Computed values

r²SCAN gives amorphous hafnium yttrium zirconium oxide (Hf₀.₇₂Y₀.₁₇Zr₀.₁₁O₁.₉₁₅) (remark: a learned potential made the glass) a total dielectric constant (electronic + ionic) of 22.2.

r²SCAN predicts that amorphous Hf69Ti31 oxide (remark: a learned potential made the glass) has a total dielectric constant (electronic + ionic) of 20.8.

r²SCAN predicts that a-Si₂₀.₇La₁₀Zr₅O₅₉.₈N₄.₅ (remark: a learned potential made the glass) has a total dielectric constant (electronic + ionic) of 12.7.

r²SCAN predicts that amorphous Si61Y39 oxynitride with 52% N (remark: a learned potential made the glass) has a total dielectric constant (electronic + ionic) of 13.1.

r²SCAN predicts that amorphous tantalum hafnium oxide (Ta₀.₅₇Hf₀.₄₃O₂.₂₈₅) (remark: a learned potential made the glass) has a total dielectric constant (electronic + ionic) of 17.1.

r²SCAN predicts that a-HZO (Hf:Zr = 94:6) (remark: a learned potential made the glass) has a total dielectric constant (electronic + ionic) of 19.7.

r²SCAN predicts that amorphous yttrium zirconium tantalum oxide (Y₀.₄Zr₀.₃₁Ta₀.₂₉O₁.₉₄₅) (remark: a learned potential made the glass) has a total dielectric constant (electronic + ionic) of 20.8.

r²SCAN gives a-SiB₀.₁₂₄ (mass density 2.267 g cm⁻³) (remark: a learned potential made the glass) a total dielectric constant (electronic + ionic) of 18.7.

r²SCAN gives amorphous hafnium yttrium aluminum lanthanum oxide (Hf₀.₄₈Y₀.₂Al₀.₁₇La₀.₁₅O₁.₇₄) (remark: a learned potential made the glass) a total dielectric constant (electronic + ionic) of 19.5.

r²SCAN predicts that amorphous Zr54Hf27Al19 oxide (remark: a learned potential made the glass) has a total dielectric constant (electronic + ionic) of 19.5.

r²SCAN predicts that a-Se-Te-Ge (23 at.% Te and 11 at.% Ge, balance Se) (remark: a learned potential made the glass) has a total dielectric constant (electronic + ionic) of 15.4.

r²SCAN predicts that amorphous Ta57Ga34La9 oxide (remark: a learned potential made the glass) has a total dielectric constant (electronic + ionic) of 14.9.

r²SCAN predicts that amorphous zinc hafnium indium oxide (Zn₀.₇₃Hf₀.₁₉In₀.₀₈O₁.₂₃) (remark: a learned potential made the glass) has a total dielectric constant (electronic + ionic) of 14.6.

r²SCAN gives amorphous titanium zinc germanium tantalum oxide (Ti₀.₄Zn₀.₂₇Ge₀.₁₈Ta₀.₁₅O₁.₈₀₅) (remark: a learned potential made the glass) a total dielectric constant (electronic + ionic) of 18.3.

r²SCAN predicts that a-Se-Ge (14 at.% Ge, balance Se) (remark: a learned potential made the glass) has a total dielectric constant (electronic + ionic) of 7.89.

r²SCAN predicts that a-Se-Sb-As (35 at.% Sb and 20 at.% As, balance Se) (remark: a learned potential made the glass) has a total dielectric constant (electronic + ionic) of 23.7.

r²SCAN gives amorphous In38Sn34W18Si10 oxide (remark: a learned potential made the glass) a total dielectric constant (electronic + ionic) of 13.7.

r²SCAN predicts that a-Al-P-O (cation ratio Al:P = 77:23) (remark: a learned potential made the glass) has a total dielectric constant (electronic + ionic) of 6.86.

r²SCAN gives amorphous Ti85Nb15 oxide (remark: a learned potential made the glass) a total dielectric constant (electronic + ionic) of 31.1.

r²SCAN predicts that amorphous titanium hafnium lutetium yttrium oxide (Ti₀.₃₂Hf₀.₂₈Lu₀.₂₈Y₀.₁₂O₁.₈) (remark: a learned potential made the glass) has a total dielectric constant (electronic + ionic) of 20.4.

r²SCAN predicts that amorphous aluminum magnesium phosphorus oxide (Al₀.₅₂Mg₀.₂₅P₀.₂₃O₁.₆₀₅) (remark: a learned potential made the glass) has a total dielectric constant (electronic + ionic) of 7.63.

r²SCAN predicts that a-S-As-Ge (35 at.% As and 9 at.% Ge, balance S) (remark: a learned potential made the glass) has a total dielectric constant (electronic + ionic) of 8.09.

r²SCAN gives a-(Ti₀.₅₅Zr₀.₄₅)O₂ (remark: a learned potential made the glass) a total dielectric constant (electronic + ionic) of 25.4.

r²SCAN gives a-IGZO (Zn:Ga:In = 37:36:27) (remark: a learned potential made the glass) a total dielectric constant (electronic + ionic) of 13.5.